compound, case, method, remark, result
low-density a-InGaZnO4 (ρ = 5.53 g/cm³), "In atom (bonded to 6 O; 3.75 Å from the defect) at an O vacancy with one H 2.7 Å away (charge -1; as H on metal; the missing O was bonded to 2 In and 1 Zn; the metals nearest to the vacant site are Zn at 1.7 Å, In at 1.7 Å, In at 2.3 Å, Zn at 3.2 Å and In at 3.3 Å)", r2SCAN, "such values missed their lab check, which had only other elements; a learned potential made the glass; metals trap two of the electrons, and in HSE06 such forms are almost never as stable as charge +1", quadrupole coupling constant C_Q of ¹¹⁵In 224 MHz; ηQ 0.76
In-Ga-O in the amorphous phase (In:Ga at. ratio 2:1), "In atom (bonded to 6 O; 3.32 Å from the defect) at an O vacancy with one H 4.4 Å away (charge +1; as H on metal; the missing O was bonded to 1 In and 2 Ga; the metals nearest to the vacant site are Ga at 2.1 Å, Ga at 2.5 Å, In at 2.7 Å, In at 3.1 Å and Ga at 3.2 Å)", r2SCAN, "such values missed their lab check, which had only other elements; a learned potential made the glass", quadrupole coupling constant C_Q of ¹¹⁵In -227 MHz; ηQ 0.38
"amorphous multicomponent oxide with In, Ga and Zn cations in a mole ratio of 4:1:1", "In atom (bonded to 6 O; 2.99 Å from the defect) at interstitial H (charge -1; as H on metal; nearest metals Zn at 1.6 Å, In at 2.4 Å, Ga at 2.9 Å, In at 3.0 Å and In at 3.0 Å)", HSE06 on r²SCAN geometries, "such values missed their lab check, which had only other elements; a learned potential made the glass; usually not the lowest form at this charge", quadrupole coupling constant C_Q of ¹¹⁵In -70 MHz
In-Ga-O in the amorphous phase (In:Ga at. ratio 1:1), "In atom (bonded to 5 O; 3.39 Å from the defect) at an O vacancy holding one H (charge +1; as H on metal; the missing O was bonded to 2 In and 2 Ga; nearest metals Ga at 1.6 Å, In at 2.2 Å, In at 2.3 Å, Ga at 2.6 Å and Ga at 3.6 Å)", r2SCAN, "such values missed their lab check, which had only other elements; a learned potential made the glass", quadrupole coupling constant C_Q of ¹¹⁵In 347 MHz; ηQ 0.63
"amorphous multicomponent oxide with In, Ga and Zn cations in a mole ratio of 3:2:1", "In atom (bonded to 6 O at 2.08 to 2.47 Å), defect-free quenched configuration #7", r²SCAN with semicore states, "such values missed their lab check, which had only other elements; a learned potential made the glass", quadrupole coupling constant C_Q of ¹¹⁵In 250 MHz
amorphous In-Zn oxide (In:Zn = 5:1), "In atom (bonded to 6 O at 2.09 to 2.50 Å), defect-free, quenched sample 6", r²SCAN with semicore states, "such values missed their lab check, which had only other elements; a learned potential made the glass", quadrupole coupling constant C_Q of ¹¹⁵In -276 MHz
amorphous In-Ga-Zn oxide (In:Ga:Zn = 2:1:2), "In atom (bonded to 5 O at 2.04 to 2.20 Å), defect-free, quenched sample 6", LAK on r²SCAN geometries, "such values missed their lab check, which had only other elements; a learned potential made the glass", quadrupole coupling constant C_Q of ¹¹⁵In 244 MHz
In-Ga-O in the amorphous phase (In:Ga at. ratio 1:2), "In atom (bonded to 5 O; 3.99 Å from the defect) at an O vacancy (charge +2; the missing O was bonded to 2 Ga; nearest metals Ga at 1.9 Å, Ga at 2.7 Å, Ga at 2.8 Å, In at 2.8 Å and Ga at 3.1 Å)", HSE06 on r²SCAN geometries, "such values missed their lab check, which had only other elements; a learned potential made the glass", quadrupole coupling constant C_Q of ¹¹⁵In -248 MHz
In-Zn-O in the amorphous phase (In:Zn at. ratio 2:1), "In atom (bonded to 5 O and 1 H; to 6 O without the defect; 1.87 Å from the defect) at an O vacancy holding one H (charge +1; as H on metal; the missing O was bonded to 3 In; nearest metals In at 1.7 Å, In at 2.0 Å, In at 3.3 Å, Zn at 3.5 Å and In at 3.6 Å)", HSE06 on r²SCAN geometries, "such values missed their lab check, which had only other elements; a learned potential made the glass; includes a lasting rearrangement of the glass", quadrupole coupling constant C_Q of ¹¹⁵In -72 MHz
"amorphous multicomponent oxide with In, Ga and Zn cations in a mole ratio of 1:1:2", "In atom (bonded to 5 O; 3.97 Å from the defect) at an O vacancy holding one H (charge -1; as H on metal; the missing O was bonded to 1 In, 1 Ga and 2 Zn; nearest metals In at 2.0 Å, Zn at 2.0 Å, Zn at 2.1 Å, Ga at 2.2 Å and Zn at 3.4 Å)", LAK on r²SCAN geometries, "such values missed their lab check, which had only other elements; a learned potential made the glass; metals trap two of the electrons, and in HSE06 such forms are almost never as stable as charge +1; the sign means little, as η is near 1", quadrupole coupling constant C_Q of ¹¹⁵In -158 MHz
amorphous In-Ga-Zn oxide (In:Ga:Zn = 10:1:1), "In atom (bonded to 5 O at 2.10 to 2.28 Å), defect-free, quenched sample 5", LAK on r²SCAN geometries, "such values missed their lab check, which had only other elements; a learned potential made the glass", quadrupole coupling constant C_Q of ¹¹⁵In 212 MHz
"amorphous multicomponent oxide with In, Ga and Zn cations in a mole ratio of 2:3:1", "In atom (bonded to 6 O at 2.10 to 2.59 Å), defect-free quenched configuration #3", LAK on r²SCAN geometries, "such values missed their lab check, which had only other elements; a learned potential made the glass", quadrupole coupling constant C_Q of ¹¹⁵In -195 MHz